Simulation summary

Formula  System  Method  Remark  Energy of the solute at its most stable segregation site minus that on a substitutional site in bulk CoSi [eV]
substitutional Cu on Si sites at the CoSi(001)/TiN(111) interface (B20 CoSi, Ti-terminated TiN)  1.15 nm² of interface per solute atom, surface cell ratio 6:15, relative rotation 0°, residual TiN strain 1.5% / -2.4%  r²SCAN  not checked against measurements; an idealized interface, with no sites tried inside the TiN; r2SCAN probably overstates its magnetism; the host has moments that may be an artifact; the interface was relaxed in a higher electronic state  -0.71